DFT results

| compound | symmetry | system | functional | surface energy [J/m2] |
|---|---|---|---|---|
| (100) PtZnGe surface | Pnma, orthorhombic | - | r2SCAN | 0.7 |
| (0001) Y₈TiN₆ surface | R3̄, rhombohedral | - | PBEsol | 1.1 |
| (0001) Zr₃ON surface | R3̄, rhombohedral | - | r2SCAN | 1.8 |
| (112) Rb₂OsO₂F₄ surface | I4/mmm, tetragonal | - | r2SCAN+rVV10 | 0.2 |
| Fe3Co3Si2 | R3m | (0001) surface | r2SCAN | 2.8 |
| lithium cuprate (Li₂CuO₂) | Immm, orthorhombic | (010) surface | r2SCAN | 0.7 |
| (411) Ru₄Rh₅ surface | I4/mmm, tetragonal | - | r2SCAN | 2.8 |
| (112̄0) Y₃ZrO₆ surface | R3̄, rhombohedral | - | r2SCAN+rVV10 | 1.3 |
| Cu6Zn2Ge | P-1 | (001) surface | r2SCAN | 1.0 |
| (017) Cs₃In₂Sb₂ surface | Immm, orthorhombic | - | r2SCAN+rVV10 | 0.3 |
| (001) Rh₄ZnSi₂ surface | C2/m, monoclinic | - | r2SCAN | 1.5 |
| Co6Si2B | P-62m | (11-21) surface | r2SCAN | 2.2 |